First-principles data

crystal; system; functional; remark; Co-C separation at the saddle point for the dissociating bond [Å]; abs(ν_imag) at the TS, rigid slab [cm⁻¹]; q_ads(TS), net Bader charge [e]; ZPE difference between transition state and initial state [eV]
the reaction Co(CO)4* → Co(CO)3* + CO* on Co/Si-terminated CoSi(100) precovered with 2.6 N(CH3)2 per nm²; 1.17 nm² cell; rev-vdW-DF2; "the barrier may be too high, as the path starts above the reactants' lowest state; the saddle is mainly another motion than the bond's breaking"; 1.82; 91; -0.86; -0.03